Computed values

Compound	Symmetry	System	Functional	Result	expt.
GaSe	-	neutral Se vacancy ($\mathrm{V_{Se}}$) in a sheet, 36-atom cell	revPBE+D3(BJ)	E$_{vac}$ − E$_{CBM}$ 4.44 eV	-
(001)-oriented HfO$_2$ surface	Pbca, No. 61	15.3 Å film	DFT-PBEsol	E$_{vac}$ − E$_{CBM}$ 3.55 eV	HfO2 (phase not stated): electron affinity 2.5 eV
SrF2	Pnma	(010) surface, 3.8 Å film	DFT (LDA)	E$_{vac}$ − E$_{VBM}$ 8.80 eV	SrF2 (Fm-3m): ionisation energy 10.96 eV (printed as work function, counted from valence band top)
(100)-oriented GaAl surface	Aem2, No. 39	13.7 Å film	DFT-PBE	electron work function 4.14 eV	-